With DFT (LDA), we obtain for the (010) surface of Ca2Cu2Sn [C2/c] (5.6 Å film) a work function of 2.72 eV.

Calculations on N at the O position (site 4 of 5) in ZrHfY4O10 [P-1] (1 out of 20) with DFT-r2SCAN yield a lattice constant a of 5.502 Å, a lattice constant b of 6.520 Å, a lattice constant c of 7.625 Å, a mean distance from the doped site to its 3 nearest neighbours of 2.238 Å and a change in volume per atom of 0.528 %.

With DFT-r2SCAN, we obtain for a neutral As antisite on the P site in ordered InP0.8As0.2 [I-4] (supercell size: 30 atoms) a mean outward shift of the defect site's first shell of neighbours of 0.061 Å and a largest shift of a host atom of 0.062 Å.

Calculations on BeMnTe2 [Cm] with DFT-HSE06 (remark: not the ground state) yield a net moment of 1.25 μB/atom.

With r²SCAN+D3(BJ)-ATM+SOC, we obtain for a neutral Zn antisite on the Ag site in ZnAgZr4 [P4/mmm] (24-atom supercell, referenced to the pure elements) (remark: doubtful: it includes the strain energy of another functional's geometry) a defect formation energy of -0.13 eV.

Calculations on a thin film exposing the (001) face of BiF2Cl (~14 Å thick, indexed on the ordered crystal's axes, outermost F replaced by H) with DFT-HSE06 yield an electron affinity of 3.55 eV.

Calculations on the (100) surface of Sr2PbGe2 [Cmmm] (4.0 Å film) with DFT-r2SCAN yield a surface energy of 0.79 J/m2.

With DFT-PBEsol, we obtain for the (11-20) surface of Ti4InC2P [P-6m2] (4.7 Å film) a density of states within about 0.2 eV of the Fermi level of 0.687 states/eV per atom.

Calculations on a two-dimensional structure of SnCl2 [C2/m] (2-layer stack) with DFT (LDA) yield a cleavage energy of 0.35 J/m2.

Calculations on the (010) face of HfAg2BaSe4 [I222] (slab thickness = 11.4 Å) with DFT-r2SCAN yield an electron affinity of 4.02 eV.

With DFT-r2SCAN, we obtain for the (10-10) surface of CaCuIn [P-62m] (6.4 Å film) a surface energy of 0.93 J/m2.

Calculations on CdK2SbH [P21/m] with DFT-HSE06 yield a volume of 29.4 Å³/atom.

With DFT-HSE06, we obtain for Ga substituting for Hg (next to 2 Se and 2 Te) in Cd2Hg2Se3Te [P1] (1 in 8) a calculated widest gap near the Fermi level of 0.462 eV and a calculated gap between filled and empty levels of 0.000 eV.

Calculations on Hg6As3PCl4 [P1] with r²SCAN+D3(BJ) yield a mean electron mass of 0.31 m_e.

Calculations on CuThPO [P4/nmm] with r²SCAN+D4 yield a density of states within about 0.2 eV of the Fermi level of 0.037 states/eV per atom.

With DFT-HSE06, we obtain for the (110) face of Al3AuY4 [P4/mmm] (slab thickness = 5.0 Å) (remark: doubtful) a density of states within about 0.2 eV of the Fermi level of 0.574 states/eV per atom.

Calculations on the (100) surface of ZrPd2Cu [Pmmn] (9.1 Å film) with DFT-HSE06 yield a calculated band gap of 0.00 eV.

With DFT-PBEsol, we obtain for Ag4TeSeS6 [P1] a volume of 21.6 Å³/atom.

Calculations on the (100) surface of In4GeS3 [Pmmn] (8.3 Å film) with r²SCAN+SOC yield a calculated band gap of 0.00 eV.

With DFT-r2SCAN, we obtain for CoIrSrB2 [I-4m2] a density of states within about 0.2 eV of the Fermi level of 0.198 states/eV per atom.

With DFT-r2SCAN, we obtain for Pd at the Cu position (13-fold site) in Cu7Ni2 [P-62m] (x_Pd = 4.76%) a density of states within about 0.4 eV of the Fermi level of 0.643 states/eV per atom.

With PBEsol+SOC, we obtain for a thin film exposing the (001) face of Y2Sb (around 8 Å in thickness) a density of states within about 0.2 eV of the Fermi level of 0.859 states/eV per atom.

With DFT-PBEsol, we obtain for Ga at the Zn position in ZnIrSrO5 [C2/c] (1 out of 4) (remark: doubtful) a substitution energy of -2.07 eV.

Calculations on PdHfSi [Pnma] with SCAN yield a calculated gap between filled and empty levels of 0.000 eV.